DFT results

B2GP-PLYP-D3(BJ)//ωB97X-D3(BJ) gives SeO2F2 → SeOF2 + O (gas phase) (remark: not checked against measurements) a BDE at 0 K of 2.04 eV.